Computed values

At the transition-state theory on optB88-vdW//r²SCAN+rVV10 level, the reaction O-H* + Hf(NMe2)4 → O-Hf(NMe2)3* + HNMe2 (Hf(NMe2)4 = tetrakis(dimethylamido)hafnium) on methylated amorphous SiO2 (a model of SiOCH), with 2.8 Si-CH3 and 1.4 OH per nm² (1.45 nm² cell, gas at 10 Pa) (remark: r2SCAN+rVV10 missed its lab check on sticking probabilities; an upper limit; no saddle was found; one patch of a glass that a learned potential made; the slab may have a lower form) shows a base-10 logarithm of the per-site net rate in s⁻¹ at 150 °C, assuming no competing reactions of 4.1, a base-10 logarithm of the per-site net rate in s⁻¹ at 250 °C, assuming no competing reactions of 4.1, a base-10 logarithm of the per-site net rate in s⁻¹ at 350 °C, assuming no competing reactions of 4.0 and a base-10 logarithm of the per-site net rate in s⁻¹ at 450 °C, assuming no competing reactions of 4.0.

According to transition-state theory on rev-vdW-DF2//r²SCAN+rVV10, the reaction Hhfac → hfac* + H* (by O-H scission, opening one of the surface's Si-N bonds; Hhfac = hexafluoroacetylacetone (enol)) on non-crystalline Si₃N₄ with 4.3 surface NH₂ and 4.3 surface NH per square nanometer (1.16 nm² cell, gas at 10 Pa) (remark: this method missed its lab check on sticking probabilities; its edge-sharing tetrahedra may be unusually reactive; one patch of a glass that a learned potential made; the product can fall back, so it assumes a further step that takes 1 s; the slab has a lower form; with estimated vibrations) has a base-10 logarithm of the per-site net rate in s⁻¹ at 150 °C, assuming no competing reactions of -6.8, a base-10 logarithm of the per-site net rate in s⁻¹ at 250 °C, assuming no competing reactions of -8.2, a base-10 logarithm of the per-site net rate in s⁻¹ at 350 °C, assuming no competing reactions of -9.1 and a base-10 logarithm of the per-site net rate in s⁻¹ at 450 °C, assuming no competing reactions of -9.7.

According to transition-state theory on rev-vdW-DF2//r²SCAN+rVV10, the reaction SiH3(NiPr2) → C6H16NSi* + H* (by C-H scission; SiH3(NiPr2) = (diisopropylamino)silane) at a full inhibitor layer of butanethiol (bound by BuSH → C4H9S* + ½ H2; 6.1 per nm²) on clean (111) facet of Cu (1.48 nm² cell, gas at 10 Pa) (remark: not checked against measurements; a surface atom is drawn up, over an unknown barrier; from a constrained structure, not a true saddle; the final products' energy is unknown; with estimated vibrations) has a base-10 logarithm of the per-site net rate in s⁻¹ at 150 °C, assuming no competing reactions of -55.5, a base-10 logarithm of the per-site net rate in s⁻¹ at 250 °C, assuming no competing reactions of -45.2 and a base-10 logarithm of the per-site net rate in s⁻¹ at 350 °C, assuming no competing reactions of -38.1.

At the transition-state theory on optB88-vdW//r²SCAN+rVV10 level, the reaction CHO2* + H2 → HCOOH + H* at a full inhibitor layer of HCOOH (bound by HCOOH → CHO2* + ½ H2; 7.6 per nm²) on clean (0001) facet of Ru (1.57 nm² cell, gas at 10 Pa) (remark: r2SCAN+rVV10 missed its lab check on layers' densities and losses) shows a base-10 logarithm of the per-site net rate in s⁻¹ at 150 °C, assuming no competing reactions of -6.6, a base-10 logarithm of the per-site net rate in s⁻¹ at 250 °C, assuming no competing reactions of -4.9, a base-10 logarithm of the per-site net rate in s⁻¹ at 350 °C, assuming no competing reactions of -3.8 and a base-10 logarithm of the per-site net rate in s⁻¹ at 450 °C, assuming no competing reactions of -2.9.

At the transition-state theory on rev-vdW-DF2//r²SCAN+rVV10 level, the reaction O-H* + HfCp2Cl2 → O-Hf(C5H5)Cl2* + CpH (HfCp2Cl2 = dichlorobis(cyclopentadienyl)hafnium) at a full inhibitor layer of aniline (bound by aniline + OH* → C6H6N* + H2O; 4.2 per nm²), less one molecule per cell, on amorphous HfO₂ surface with an OH density of 6.7 nm⁻² (1.19 nm² cell, gas at 10 Pa) (remark: not checked against measurements; from a constrained structure, not a true saddle; one patch of a glass that a learned potential made; other bonds change too; with estimated vibrations) shows a base-10 logarithm of the per-site net rate in s⁻¹ at 150 °C, assuming no competing reactions of -23.2, a base-10 logarithm of the per-site net rate in s⁻¹ at 250 °C, assuming no competing reactions of -19.2 and a base-10 logarithm of the per-site net rate in s⁻¹ at 350 °C, assuming no competing reactions of -16.5.

At the transition-state theory on optB88-vdW//r²SCAN+rVV10 level, the reaction [C5H7O2]* + HfCp(NMe2)3 → NMe2* + [C5H7O2]Hf(C5H5)(NMe2)2* (HfCp(NMe2)3 = (cyclopentadienyl)tris(dimethylamido)hafnium) at a full inhibitor layer of acetylacetone (enol) (bound by Hacac → C5H7O2* + ½ H2; 2.7 per nm²) on clean (110) facet of W (1.48 nm² cell, gas at 10 Pa) (remark: not checked against measurements; from a constrained structure, not a true saddle; the final products' energy is unknown; with estimated vibrations) shows a base-10 logarithm of the per-site net rate in s⁻¹ at 150 °C, assuming no competing reactions of -50.4, a base-10 logarithm of the per-site net rate in s⁻¹ at 250 °C, assuming no competing reactions of -42.2 and a base-10 logarithm of the per-site net rate in s⁻¹ at 350 °C, assuming no competing reactions of -36.5.

At the transition-state theory on rev-vdW-DF2//r²SCAN+rVV10 level, the reaction Mo(NMe2)4 → Mo(NMe2)3* + NMe2* (with one of the surface's OH pulled off it and onto the Mo in the product's settled form, so that the unit has no bond to the surface; Mo(NMe2)4 = tetrakis(dimethylamido)molybdenum) on amorphous Al₂O₃ surface with an OH density of 7.2 nm⁻² (1.11 nm² cell, gas at 10 Pa) (remark: this method missed its lab check on sticking probabilities; a higher saddle may lie on the way; a lower, reacted state exists; a product has no bond to the surface, and might desorb; a structure isn't fully relaxed; crowded by its periodic images; one patch of a glass that a learned potential made; other bonds change too; the product can fall back, so it assumes a further step that takes 1 s; the slab has a lower form; with estimated vibrations) shows a base-10 logarithm of the per-site net rate in s⁻¹ at 150 °C, assuming no competing reactions of -13.4, a base-10 logarithm of the per-site net rate in s⁻¹ at 250 °C, assuming no competing reactions of -14.4, a base-10 logarithm of the per-site net rate in s⁻¹ at 350 °C, assuming no competing reactions of -15.0 and a base-10 logarithm of the per-site net rate in s⁻¹ at 450 °C, assuming no competing reactions of -15.5.

According to transition-state theory on optB88-vdW//r²SCAN+rVV10, the reaction RuO4 → RuO3* + O* at a full inhibitor layer of benzotriazole (bound by benzotriazole → C6H4N3* + ½ H2; 5.0 per nm²), less one molecule per cell, on TiN(100) (clean surface) (1.78 nm² cell, gas at 10 Pa) (remark: not checked against measurements; from a constrained structure, not a true saddle; the adsorbed precursor is ionized, so this holds only at about one per cell; the rate leaves out the wait in a deeper state, so may be far too fast; the top may be a constrained point on the way into the layer; with estimated vibrations) has a base-10 logarithm of the per-site net rate in s⁻¹ at 150 °C, assuming no competing reactions of -3.8, a base-10 logarithm of the per-site net rate in s⁻¹ at 250 °C, assuming no competing reactions of -3.0 and a base-10 logarithm of the per-site net rate in s⁻¹ at 350 °C, assuming no competing reactions of -2.4.

According to transition-state theory on rev-vdW-DF2//r²SCAN+rVV10, the reaction Mo(C6H6)2 → C12H11Mo* + H* (by C-H scission) at a full inhibitor layer of bis(dimethylamino)dimethylsilane (bound by SiMe2(NMe2)2 → SiC6H17N2* + ½ H2; 2.0 per nm²) on clean (110) facet of Mo (1.54 nm² cell, gas at 10 Pa) (remark: not checked against measurements; a structure isn't fully relaxed; an unconfirmed saddle; assumes that the H is carried off; the inhibitors move aside, over an unknown barrier; with estimated vibrations) has a base-10 logarithm of the per-site net rate in s⁻¹ at 150 °C, assuming no competing reactions of -14.9, a base-10 logarithm of the per-site net rate in s⁻¹ at 250 °C, assuming no competing reactions of -12.2 and a base-10 logarithm of the per-site net rate in s⁻¹ at 350 °C, assuming no competing reactions of -10.3.